DFT results

PW91 gives a neutral Hf vacancy in MgHfO3 in R3c (40-atom cell) a total magnetization of the cell of 4 Bohr magnetons and a max. atomic spin moment ms of 0.697 Bohr magnetons.
PW91 gives a (110)-oriented surface of nickel monosilicide in Pmmn, orthorhombic (8.9-Å-thick slab) (remark: doubtful: it includes the strain energy of another functional's geometry) an E_surf of 0.87 J m-2.
PBE gives a neutral S vacancy in ScAlCS in Pmm2 (32-atom cell) a mean outward relaxation of the nearest neighbours around the defect of -0.023 Å and a max. displacement of host atoms of 0.075 Å.
PBE gives a neutral gallium vacancy (next to 1 N) in Ga2NP in P3m1, trigonal (calculated in a cell of 36 atoms) an electronic density of states near the Fermi level (within about 0.4 eV) of 0.124 states/eV per atom.